Computed values

| crystal | case | theory | remark | result |
|---|---|---|---|---|
| SiH2Cl2 adsorbed on Ru/Si-terminated CsCl-type RuSi(110) precovered with 2.1 tmm per nm² | 0.97 nm² cell, tmm: trimethylenemethane | rev-vdW-DF2 | the surface itself rearranges; the layer rearranges into a higher form than its reference, and a lower one may exist; an adsorbed state may be short-lived; it may split as it lands | minimum adsorbate–surface Si–Ru distance 2.38 Å; minimum adsorbate–surface H–Ru distance 1.68 Å; longest Cl-Si bond length in the adsorbate 2.11 Å; longest Si-H bond length in the adsorbate 1.76 Å |
| SiH3 adsorbed on Ru(10-15) precovered with 2.4 Me-amd per nm² | 1.69 nm² cell, Me-amd: N,N'-dimethylacetamidinate | rev-vdW-DF2 | an adsorbed state may be short-lived | minimum adsorbate–surface Si–Ru distance 2.41 Å; minimum adsorbate–surface H–Ru distance 1.68 Å; longest Si-H bond length in the adsorbate 1.87 Å |